Calculated properties

PET-OMat-S (machine-learned potential) run on Hg3Se2Te (No. 156) finished: formation energy per atom = -0.17 eV/atom
RPA@r2SCAN run on TaCr2N (No. 65) finished: formation energy per atom = -0.43 eV/atom
PBEsol run on In5AlP6 (No. 156) (remark: doubtful: two programs disagree under PBEsol) finished: formation energy per atom = -0.25 eV/atom
RPA@r2SCAN run on gallium tantalate (GaTaO4) (No. 65) finished: formation energy per atom = -2.63 eV/atom
r2SCAN run on SrPtP2 (No. 10) finished: formation energy per atom = -1.04 eV/atom
HSE06 run on Zr3TiO (No. 221) finished: formation energy per atom = -1.11 eV/atom
AM05 run on Ca2LaNbO6 (No. 12) finished: formation energy per atom = -3.15 eV/atom
AM05 run on ZrPtSi2 (No. 166) (remark: doubtful: it includes the strain energy of another functional's geometry) finished: formation energy per atom = -0.80 eV/atom
SevenNet-l3i5 (machine-learned potential) run on Cs3Na3H4F2 (No. 38) finished: formation energy per atom = -0.87 eV/atom
r2SCAN run on GaAl4As3Bi2 (No. 160) finished: formation energy per atom = -0.30 eV/atom
AM05 run on LiLaPtSn (No. 216) finished: formation energy per atom = -0.83 eV/atom
HSE06 run on MgIrZn (No. 107) (remark: doubtful: it includes the strain energy of another functional's geometry) finished: formation energy per atom = -0.36 eV/atom
BEEF-vdW run on Nb3Al5 (Cmmm) (remark: doubtful: it includes the strain energy of another functional's geometry) finished: formation energy per atom = -0.32 eV/atom
r2SCAN run on TaTiSi (No. 139) finished: formation energy per atom = -0.61 eV/atom
r2SCAN run on In2AlGaTe3Se (No. 8) finished: formation energy per atom = -0.47 eV/atom
r2SCAN+D3(BJ) run on BeAg2SnTe2Se2 (No. 5) finished: formation energy per atom = -0.31 eV/atom
MACE-MPA-0 (machine-learned potential) run on TiNb2Mo3 (No. 65) finished: formation energy per atom = -0.10 eV/atom
r2SCAN run on Sc2ZrRu3Si3 (No. 38) finished: formation energy per atom = -0.99 eV/atom
TM run on CsTl2I3 (No. 164) finished: formation energy per atom = -1.07 eV/atom
AM05 run on ScTiCu4GaAl (No. 123) finished: formation energy per atom = -0.36 eV/atom
PET-OMAD-S (machine-learned potential) run on Ti6ZnSi (Pm-3) finished: formation energy per atom = -0.32 eV/atom
r2SCAN run on CaCuGeSi2 (No. 107) finished: formation energy per atom = -0.25 eV/atom
HSE06 run on TiSi4C5 (No. 156) (remark: doubtful: it includes the strain energy of another functional's geometry) finished: formation energy per atom = -0.24 eV/atom
PBEsol run on TaReSi (No. 189) finished: formation energy per atom = -0.51 eV/atom